Calculated properties

Task: estimate the PBEsol on HSE06 geometries result for Ru incorporated on the Ti sublattice (Ru_Ti) in tetragonal SrTiO₃ [I4/mcm] (charge +1, spin 3/2, about C1 symmetry, nucleus: Sr with 12 O at 2.66 to 2.85 Å, 3.4 Å from the atom with the most spin, mean of 3 alike) (remark: some of the distortion may be the host's own; the isotropic part lacks core polarization).
Answer: a_iso(⁸⁷Sr) -0.79 MHz and ⁸⁷Sr anisotropic hyperfine coupling b (A∥ = a + 2b) -0.15 MHz